Calculated properties

We ran rev-vdW-DF2 on SbB3P2As2 (P3m1) and found that its N(E) within ~0.2 eV of EF is 0.124 states/eV per atom.
We ran DFT-PBEsol on PtAg3 (P4/mmm) and found that its N(E) within ~0.2 eV of EF is 0.386 states/eV per atom, its mean Fermi velocity ⟨vF⟩ is 8.233 10⁵ m/s, its directionally averaged bare plasma frequency is 7.167 eV, its ab-plane unscreened plasma frequency is 7.495 eV, its c-axis Drude plasma frequency is 6.459 eV and its ⟨ρλ⟩ (orientational average) is 9.075 10⁻¹⁶ Ω m².
We ran DFT-PBEsol on NbPd (Pmma) and found that its N(E) within ~0.2 eV of EF is 0.974 states/eV per atom, its mean Fermi velocity ⟨vF⟩ is 3.651 10⁵ m/s, its Hill shear modulus is 67.52 GPa, its E_Hill is 183.2 GPa, its Poisson's ratio (Hill) is 0.356 and its polycrystalline P-wave velocity is 5.375 km/s.
When NbMo2 (Cmmm) is calculated with DFT-r2SCAN, the N(E) within ~0.2 eV of EF is 0.497 states/eV per atom, the directionally averaged bare plasma frequency is 7.707 eV and the ⟨ρλ⟩ (orientational average) is 7.451 10⁻¹⁶ Ω m².
We ran HISS on YNi3Zn2 (Cmmm) and found that its N(E) within ~0.2 eV of EF is 0.466 states/eV per atom.
When MgHfZnGa (Pmmm) ((010) in-plane biaxial strain of +2.25%, no out-of-plane cell relaxation) is calculated with DFT (LDA), the N(E) within ~0.2 eV of EF is 0.356 states/eV per atom and the mean Fermi velocity ⟨vF⟩ is 6.039 10⁵ m/s.
When NbMoRh2Pt2Zn2 (C222) is calculated with DFT-PBEsol, the N(E) within ~0.2 eV of EF is 0.678 states/eV per atom, the Hill shear modulus is 82.33 GPa, the E_Hill is 222.0 GPa, the Poisson's ratio (Hill) is 0.348, the polycrystalline P-wave velocity is 5.176 km/s and the polycrystalline transverse sound velocity is 2.497 km/s.
We ran DFT-HSE06 on CaPtSiGe2 (I4mm) and found that its N(E) within ~0.2 eV of EF is 0.265 states/eV per atom.
When SnGe (P63mc) (+1% uniaxial strain along [0001], other dimensions held) is calculated with DFT (LDA), the N(E) within ~0.2 eV of EF is 0.053 states/eV per atom.
When NbTi3Ge2 (I4mm) is calculated with WC, the N(E) within ~0.2 eV of EF is 0.788 states/eV per atom.
We ran DFT-HSE06 on AuSn2Sb (R-3m) and found that its N(E) within ~0.2 eV of EF is 0.410 states/eV per atom and its mean Fermi velocity ⟨vF⟩ is 10.67 10⁵ m/s.
When HfZrNbTe6 (P3m1) ((0001) in-plane biaxial strain of -0.8%) is calculated with r2SCAN+SOC, the N(E) within ~0.2 eV of EF is 0.439 states/eV per atom.
We ran DFT-r2SCAN on Sc4MgAg (P4/mmm) and found that its N(E) within ~0.2 eV of EF is 1.677 states/eV per atom, its directionally averaged bare plasma frequency is 3.261 eV, its ab-plane unscreened plasma frequency is 3.685 eV, its c-axis Drude plasma frequency is 2.182 eV, its ⟨ρλ⟩ (orientational average) is 11.79 10⁻¹⁶ Ω m² and its in-plane ρλ product is 9.602 10⁻¹⁶ Ω m².
We ran LAK on CoMg (Pm-3m) and found that its N(E) within ~0.2 eV of EF is 0.485 states/eV per atom, its mean Fermi velocity ⟨vF⟩ is 7.332 10⁵ m/s, its spin polarization near the Fermi level is -33.81 % and its maximum local spin moment is 1.867 μB.
When Hf3ZrCN3 (Pmmm) is calculated with DFT-PBEsol, the N(E) within ~0.2 eV of EF is 0.291 states/eV per atom, the Hill shear modulus is 182.8 GPa, the E_Hill is 449.6 GPa, the Poisson's ratio (Hill) is 0.230, the polycrystalline P-wave velocity is 6.559 km/s and the polycrystalline transverse sound velocity is 3.885 km/s.
When NiAl2 (P2_1/m) is calculated with r2SCAN+rVV10, the N(E) within ~0.2 eV of EF is 0.429 states/eV per atom, the directionally averaged bare plasma frequency is 4.532 eV and the ⟨ρλ⟩ (orientational average) is 12.79 10⁻¹⁶ Ω m².